DFT results

SnPbTi2O6 in I4mm by DFT (r2SCAN) -> hole mass (harmonic mean over directions) 0.645 m_e, shear modulus (Hill average) 43.71 GPa, Young's modulus (Hill average) 109.9 GPa, highest zone-centre vibration of the computed cell 842.3 cm⁻¹, energy of mixing from PbTiO3 and SnTiO3 in the P4mm structure -2.940 meV/atom
orthorhombic MoCu4Al in #65 by DFT (PBEsol) -> lowest optical phonon at the zone centre (negative if imaginary) 145.4 cm⁻¹, electron-phonon coupling constant λ 0.455, electrons' mean free path at 300 K 6.185 nm
tetragonal MgTiZr2C in #123 by AM05 -> density of states within about 0.2 eV of the Fermi level 0.630 states/eV per atom
hexagonal YTlSSe in #187 by DFT (r2SCAN) -> static permittivity 22.0
tetragonal Na2CaSbH in #123 by DFT-LDA -> energy of formation -0.70 eV/atom
trigonal NaInZrF6 in #149 by MS-B86bl -> energy of formation -2.96 eV/atom
rhombohedral BaLaNO in #160, +0.5% (10-10) biaxial strain by DFT (r2SCAN) -> energy relative to the unstrained cell 0.301 meV/atom, mean in-plane stress, positive in tension 0.517 GPa
orthorhombic Ti3Mo2Zn in #65 by WC (remark: doubtful: it includes the strain energy of another functional's geometry) -> energy of formation -0.18 eV/atom
Rh2CuSn in Fm-3m, on the lattice of Rh2CuGe by hybrid DFT (HSE06) -> lowest optical phonon at the zone centre (negative if imaginary) 230.6 cm⁻¹
monoclinic Ba2N2Br in #15 by N12 -> calculated band gap 0.00 eV
pyrite-type SiO2 by PET-OMAD-S (machine-learned potential) -> bulk modulus 330 GPa; vs expt.: SiO2 (amorphous, silica glass): bulk modulus 37 GPa
orthorhombic Al3GaP2AsSb in #25 by hybrid DFT (HSE06) -> highest zone-centre vibration of the computed cell 410.2 cm⁻¹, energy of mixing from Ga4P2AsSb and Al4P2AsSb in the Pmm2 structure 10.02 meV/atom
orthorhombic GePtS2Se2 in #44, using the SnPtS2Se2 cell parameters by hybrid DFT (HSE06) -> calculated band gap 1.11 eV
TaNb2Cr2Mo in Cmmm, +2.4% biaxial strain in the (010) plane by CHGNet 0.3.0 (machine-learned potential) -> lowest optical phonon at the zone centre (negative if imaginary) 35.47 cm⁻¹
tetragonal WNi3Cd2 in #123 by DFT (r2SCAN) -> energy of formation 0.09 eV/atom
trigonal HfMo2O8 in #164, -3.6% (0001) biaxial strain by HSE06+D3 -> calculated smallest direct gap 4.901 eV, energy relative to the unstrained cell 18.15 meV/atom, mean in-plane stress, positive in tension -4.831 GPa